Computed values

YCoAl2, (001) film, about 14 Å thick by LDA → work function 3.91 eV
Sc2SbTe (11-20) (R-3m), d_slab = 6.2 Å by PBEsol → work function 3.79 eV